Calculations on the reaction MoO2Cl2* + H* → MoO2Cl* + HCl* on Mo(110) precovered with 5.3 H per nm² (1.12 nm² cell) with r2SCAN+rVV10//rev-vdW-DF2 (remark: the same calculation in rev-vdW-DF2 missed its lab check on clean surfaces' barriers; it may split as it lands; only an estimate, as no saddle converged) yield an activation barrier from the separately adsorbed reactants of 3.13 eV.

With RPBE//rev-vdW-DF2, we obtain for the Langmuir–Hinshelwood step cyclo[C(CHCH2)CHCHCHCHCH](a) + O(a) → cyclo[C(CHCH)CHCHCHCHCH](a) + OH(a) over Ru(10-15) an activation barrier from the separately adsorbed reactants of 1.87 eV.

With rev-vdW-DF2, we obtain for the reaction Ir(Cp)* + O* → Ir* + cyclo[CH(O)CHCHCHCH]* on Ir(111) (remark: this method missed its lab check; the saddle is only one stage's, and another may be higher; a much lower path may exist; DFT didn't follow the whole path) an activation barrier from the separately adsorbed reactants of 2.44 eV.

Calculations on the reaction Rh(MeCp)* + O* → Rh(cyclo[C(CH2)CHCHCHCH])* + OH* on Rh(111) with rev-vdW-DF2 (remark: this method missed its lab check; the barrier may be too low, as DFT didn't follow the whole path) yield an activation barrier from the separately adsorbed reactants of 1.07 eV.

With optB88-vdW//rev-vdW-DF2, we obtain for the reaction RhCl(CO)2* + AlI2* → Rh(CO)2* + AlClI2* on Al/Rh-terminated RhAl(110) (remark: the same calculation in rev-vdW-DF2 missed its lab check; a pose with a barely broken bond is lower; close to its periodic image, so may depend on the cell's size) an activation barrier from the separately adsorbed reactants of 0.24 eV.

With rev-vdW-DF2, we obtain for adsorbed Ta(C2H5)F4 + adsorbed H → adsorbed TaF4 + adsorbed C2H6 on Al-terminated Al3Ta(110) (remark: this method missed its lab check; a lower minimum lies just before the saddle) an activation barrier from the separately adsorbed reactants of 0.40 eV.

With rev-vdW-DF2, we obtain for the reaction Ti(N(CH3)2)2(CH3)Cl* + H* → Ti(N(CH3)2)2Cl* + CH4* on Al-terminated γ-TiAl(110) (remark: this method missed its lab check) an activation barrier from the separately adsorbed reactants of 1.30 eV.

Calculations on the reaction MoF* + H* → Mo* + HF* on Si-terminated hexagonal MoSi2(10-11) with optB88-vdW//rev-vdW-DF2 (remark: the same calculation in rev-vdW-DF2 missed its lab check; the saddle is only one stage's, and another may be higher; DFT didn't follow the whole path) yield an activation barrier from the separately adsorbed reactants of 2.11 eV.